[r²SCAN] EuIrIn₄ (Cmcm, #63): ε″ (interband, 0.5 eV) = 103, ε″ (interband, 0.75 eV) = 60, ε″ (interband, 1 eV) = 42, ε″ (interband, 1.25 eV) = 32, ε″ (interband, 1.5 eV) = 25, ε″ (interband, 2 eV) = 18
[r²SCAN] HfIr₄Sn₆ (I-42m, #121): ε″ (interband, 3 eV) = 18, ε″ (interband, 5 eV) = 13
[r²SCAN] La2Rh3PtSi4 (P-4m2): ε″ (interband, 3 eV) = 11, ε″ (interband, 5 eV) = 8.2
[r²SCAN] FeNiPt₆ (P4/mmm, #123): ε″ (interband, 0.5 eV) = 92, ε″ (interband, 0.75 eV) = 85, ε″ (interband, 1 eV) = 69, ε″ (interband, 1.25 eV) = 49, ε″ (interband, 1.5 eV) = 38, ε″ (interband, 2 eV) = 31
[r²SCAN] Ti₄AuC₃ (P6₃/mmc, #194): ε″ (interband, 3 eV) = 14, ε″ (interband, 5 eV) = 10
[r²SCAN] Mg4Pd2GeSi (P-6m2): ε″ (interband, 0.5 eV) = 21, ε″ (interband, 0.75 eV) = 16, ε″ (interband, 1 eV) = 11, ε″ (interband, 1.25 eV) = 13, ε″ (interband, 1.5 eV) = 18, ε″ (interband, 2 eV) = 21
[r²SCAN] TiTa₃Cr₈ (R3m, #160): ε″ (interband, 3 eV) = 21, ε″ (interband, 5 eV) = 13
[r²SCAN] Ag₆AuIn (P4/mmm, #123): ε″ (interband, 0.5 eV) = 106, ε″ (interband, 0.75 eV) = 44, ε″ (interband, 1 eV) = 23, ε″ (interband, 1.25 eV) = 13, ε″ (interband, 1.5 eV) = 8.5, ε″ (interband, 2 eV) = 5.1
[r²SCAN] Pd₈Ge₂Si (C2/m, #12): ε″ (interband, 0.5 eV) = 54, ε″ (interband, 0.75 eV) = 24, ε″ (interband, 1 eV) = 19, ε″ (interband, 1.25 eV) = 21, ε″ (interband, 1.5 eV) = 23, ε″ (interband, 2 eV) = 20
[r²SCAN] Ta6NbRu2 (C2/m): ε″ (interband, 0.5 eV) = 90, ε″ (interband, 0.75 eV) = 67, ε″ (interband, 1 eV) = 51, ε″ (interband, 1.25 eV) = 42, ε″ (interband, 1.5 eV) = 35, ε″ (interband, 2 eV) = 29
[r²SCAN] CaYSc₂S₄ (P2/m, #10): ε″ (interband, 0.5 eV) = 43, ε″ (interband, 0.75 eV) = 16, ε″ (interband, 1 eV) = 5.6, ε″ (interband, 1.25 eV) = 3.1, ε″ (interband, 1.5 eV) = 2.3, ε″ (interband, 2 eV) = 1.6
[r²SCAN] BaZn₂Ga (Amm2, #38): ε″ (interband, 3 eV) = 14, ε″ (interband, 5 eV) = 4.5